Calculated properties

* VPt (Cmmm): HISS density of states within about 0.2 eV of the Fermi level 0.403 states/eV per atom, mean Fermi velocity 4.946 10⁵ m/s
* vanadium aluminum carbide MAX phase (P63/mmc), -1.5% biaxial strain in the (11-20) plane: DFT-LDA density of states within about 0.2 eV of the Fermi level 0.528 states/eV per atom, energy relative to the unstrained cell 7.204 meV/atom, mean in-plane stress, positive in tension -6.703 GPa
* CsCl-type iron monosilicide, at 12 GPa: AM05 density of states within about 0.2 eV of the Fermi level 0.358 states/eV per atom, mean Fermi velocity 2.071 10⁵ m/s
* Al4PdSi (R-3m): r2SCAN meta-GGA density of states within about 0.2 eV of the Fermi level 0.293 states/eV per atom, Drude plasma energy (mean over directions) 5.980 eV, Drude plasma energy (in the basal plane) 6.771 eV, Drude plasma energy (along c) 3.946 eV, resistivity times mean free path, ρλ (mean over directions) 13.06 10⁻¹⁶ Ω m², resistivity times mean free path, ρλ (in the basal plane) 10.36 10⁻¹⁶ Ω m²
* Nb3Rh (Pm-3n): DFT-LDA density of states within about 0.2 eV of the Fermi level 0.803 states/eV per atom
* VIr2Rh (P4/mmm), +2% biaxial strain in the (110) plane: DFT (PBEsol) density of states within about 0.2 eV of the Fermi level 0.573 states/eV per atom, mean Fermi velocity 4.666 10⁵ m/s, energy relative to the unstrained cell 23.51 meV/atom, mean in-plane stress, positive in tension 13.36 GPa
* TiIr2Au (P4/mmm): HSE12 density of states within about 0.2 eV of the Fermi level 0.522 states/eV per atom, mean Fermi velocity 4.402 10⁵ m/s
* VNbP2 (P-3m1): HSE06 hybrid DFT density of states within about 0.2 eV of the Fermi level 0.369 states/eV per atom, mean Fermi velocity 3.245 10⁵ m/s
* cobalt disilicide (I4/mcm): HSE06 hybrid DFT density of states within about 0.2 eV of the Fermi level 0.239 states/eV per atom
* Ag2Pt5 (I4/mmm): HSE06 hybrid DFT density of states within about 0.2 eV of the Fermi level 0.722 states/eV per atom
* V2W (I4/mmm): WC density of states within about 0.2 eV of the Fermi level 1.174 states/eV per atom, mean Fermi velocity 4.189 10⁵ m/s
* Nb2Zn (I4/mcm): HISS density of states within about 0.2 eV of the Fermi level 0.541 states/eV per atom
* MoCu2Au2 (P-3m1): LDA (VWN) density of states within about 0.2 eV of the Fermi level 0.540 states/eV per atom
* Au5Ir2 (C2/m): DFT (PBEsol) density of states within about 0.2 eV of the Fermi level 0.924 states/eV per atom, shear modulus (Hill average) 42.45 GPa, Young's modulus (Hill average) 119.1 GPa, Poisson's ratio (Hill average) 0.403, longitudinal speed of sound in a polycrystal 3.613 km/s, transverse speed of sound in a polycrystal 1.454 km/s
* Ba2CuZn (R3m): DFT-LDA density of states within about 0.2 eV of the Fermi level 0.823 states/eV per atom, mean Fermi velocity 4.042 10⁵ m/s
* TiMoS2Se2 (P-6m2): rSCAN density of states within about 0.2 eV of the Fermi level 0.420 states/eV per atom
* TaZn3 (P4/mmm): DFT (PBEsol) density of states within about 0.2 eV of the Fermi level 0.259 states/eV per atom, shear modulus (Hill average) 63.01 GPa, Young's modulus (Hill average) 163.3 GPa, elastic constant C11 228.4 GPa, elastic constant C12 85.31 GPa, elastic constant C13 108.8 GPa
* Al3Cu2NiTiY2 (Amm2): HSE06 hybrid DFT density of states within about 0.2 eV of the Fermi level 0.613 states/eV per atom
* CTaTi3 (Pm-3m): LDA (VWN)+SOC density of states within about 0.2 eV of the Fermi level 1.001 states/eV per atom
* Mo5Ta (Cmmm), +1% biaxial strain in the (001) plane: r²SCAN+SOC density of states within about 0.2 eV of the Fermi level 0.478 states/eV per atom, energy relative to the unstrained cell 4.344 meV/atom, mean in-plane stress, positive in tension 4.132 GPa
* RbMoF6 (R-3): DFT (PBEsol) density of states within about 0.2 eV of the Fermi level 1.002 states/eV per atom, spin polarisation near the Fermi level 100 %, shear modulus (Hill average) 5.75 GPa, Young's modulus (Hill average) 14.61 GPa, elastic constant C11 20.96 GPa, elastic constant C12 6.79 GPa
* Cu3In (I4/mmm): DFT (PBEsol) density of states within about 0.2 eV of the Fermi level 0.285 states/eV per atom, mean Fermi velocity 12.10 10⁵ m/s
* WRu2In (P4/mmm): optB86b-vdW density of states within about 0.2 eV of the Fermi level 0.830 states/eV per atom, mean Fermi velocity 4.537 10⁵ m/s
* MnPd7 (Fm-3m), on the lattice of MnFe7: DFT (PBEsol) (remark: doubtful: two programs disagree under PBEsol) density of states within about 0.2 eV of the Fermi level 1.083 states/eV per atom, spin polarisation near the Fermi level 10.06 %, largest spin moment on one atom 2.881 μB